First-principles data

IrB (space group Cmcm) / hybrid DFT (HSE06) / density of states within about 0.2 eV of the Fermi level 0.078 states/eV per atom
Ti4WRu3 (space group P4/mmm), Zr(Ti) (8-fold site), site fraction 1/16 / DFT (r2SCAN) / lattice constant a 3.089 Å / lattice constant c 12.55 Å / mean distance from the doped site to its 8 nearest neighbours 2.712 Å / change in volume per atom 1.260 %
Ca3Ag2 (space group P4/mbm) / DFT (PBEsol) (remark: without LO-TO splitting) / highest zone-center phonon frequency 189 cm⁻¹
Sr2PdZn (space group R3m), neutral Zn(i), 28-atom host supercell, chemical potentials taken from the elemental phases / DFT (LDA) (remark: doubtful: it includes the strain energy of another functional's geometry) / formation energy 0.19 eV
(110)-oriented Co3Pt4Cu surface (space group P4/mmm), 3.8 Å slab / r2SCAN+rVV10 / density of states within about 0.2 eV of the Fermi level 0.886 states/eV per atom / spin polarisation near the Fermi level -63.69 % / largest spin moment on one atom 2.316 μB
Sr2CuP2O8 (space group C2/m) / PBEsol+SOC (remark: not the ground state) / calculated band gap 0.39 eV
Ir4Cu3O12 (space group Im-3) / DFT (r2SCAN) / density of states within about 0.4 eV of the Fermi level 0.736 states/eV per atom
MgNi6As2P2 (space group Amm2) / hybrid DFT (HSE06) (remark: doubtful: it includes the strain energy of another functional's geometry) / formation energy -0.47 eV per atom
(100)-oriented Ga5P4Sb surface (space group I-4), 8.8 Å slab / DFT (r2SCAN) / mean distance to the nearest neighbour 2.382 Å / distance between the film's outermost nuclei 8.648 Å / shortest distance between two atoms 2.260 Å
Mg2GeSiN4 (space group Pmn2_1) / PET-OMAD-S (machine-learned potential) / formation energy -0.96 eV per atom
(001)-oriented Pd2Ge3 surface (space group Pnma), 9.5 Å slab / optPBE-vdW / density of states within about 0.2 eV of the Fermi level 0.353 states/eV per atom
Rh3Sn7 (space group Im-3m) / DFT (r2SCAN) / lattice constant a 9.415 Å
(010)-oriented Al2AsSb surface (space group R-3m), 5.7 Å slab / BEEF-vdW / density of states within about 0.2 eV of the Fermi level 0.720 states/eV per atom
MgSc4Ag (space group P4/mmm) / PET-OMat-S (machine-learned potential) / volume 23.1 Å³ per atom
InGa4N4Sb (space group Cm) / DFT (r2SCAN) (remark: doubtful) / density of states within about 0.4 eV of the Fermi level 0.109 states/eV per atom
L21 Co2FeAl, Li(Co), site fraction 1/16 / vdW-DF2 / density of states within about 0.4 eV of the Fermi level 0.573 states/eV per atom / spin polarisation near the Fermi level -28.04 % / net spin moment of the cell 37.41 μB / largest spin moment on one atom 2.624 μB
K3HfTa2O9 (space group P-3m1) / DFT (PBEsol) / density of states within about 0.4 eV of the Fermi level 0.403 states/eV per atom
Zr2TiIn (space group P4/mmm), neutral V(Zr), 32-atom host supercell, chemical potentials taken from the elemental phases / r2SCAN+SOC (remark: doubtful: it includes the strain energy of another functional's geometry) / formation energy 2.18 eV
(100)-oriented K2CN2 surface (space group C2/m), 10.9 Å slab / DFT (PBEsol) / electron affinity 1.22 eV
Ca2NbN3 (space group C2/c), (001) surface, 10.5 Å film / TASK / electron affinity 0.53 eV
ScAsS3 (space group P21/m) / HSE06+D3(BJ) / hole mass (harmonic mean over directions) 0.580 m_e / shear modulus (Hill average) 24.58 GPa / Young's modulus (Hill average) 62.27 GPa / highest zone-centre vibration of the computed cell 383.2 cm⁻¹ / Poisson's ratio (Hill average) 0.267
ZrTi5C6 (space group C2/m), (010) surface, 13.9 Å film / DFT (r2SCAN) / density of states within about 0.2 eV of the Fermi level 0.291 states/eV per atom
D019 WIr3 (space group P63/mmc), Fe substituting for Ir, 1 in 18 / DFT (PBEsol) / substitution energy 0.20 eV
InGa2N2As (space group P3m1), Eu substituting for In (site 2 of 2), 1 in 8 / DFT (PBEsol) / lattice constant a 3.560 Å / lattice constant c 17.84 Å / mean distance from the doped site to its 4 nearest neighbours 2.297 Å / change in volume per atom 0.794 %